DFT results

We ran r2SCAN+rVV10 on the etch step (*Si)2(*SiCl)SnCl + Cl(g) → (*Si)2SnCl2 + *SiCl• (Cl• breaking the Sn-Si dimer bond, from the Sn side; Sn in place of the reacting Si atom) on Si(100)-(2×1) slab fully Cl-capped at the dimers, one Cl per dimer atom (simulation cell with a 1.18 nm² cross-section parallel to the surface) (remark: not checked against measurements; without the halogen atom's spin-orbit coupling) and found that its adsorption energy before reaction (negative if bound) is -0.37 eV.
When a gallium-on-arsenic antisite neighboring lithium in an interstitial position in GaAs (gallium(III) arsenide) (Cs configuration, almost trigonal C3v, q = 0) is calculated with RPBE at r2SCAN's lattice, the bond length Li-Ga (the shortest at the defect, 64-site cell, one k-point) is 2.489 Å.
We ran hybrid DFT (HSE06) on interstitial oxygen near the interface between amorphous Al2O3 and the underlying amorphous InGaZn4O7 (4.4 Å from interface 1 in a-Al2O3, bonded to 3 Al for q = +2 and to 4 Al for q = -2) (remark: one site in one model; includes a wider rearrangement of the stack; the defect moves or rebonds away from this site; not converged with the cell's size; its depth differs with its charge; this method missed its lab check) and found that its effective correlation energy U (charge +1) is 0.34 eV.
We ran optB88-vdW on rev-vdW-DF2 geometries on an ordered monolayer of the thiol C10H5F17S (R-SH → RS* + H*, R = 1H,1H,2H,2H-perfluorodecyl, H* on a surface anion) on bare AlN(10-10) (2.16 molecules per nm², 1 per cell) (remark: not checked against measurements) and found that its reaction energy per molecule (from the uncoated surface and the gas, negative if favourable) is -4.31 eV.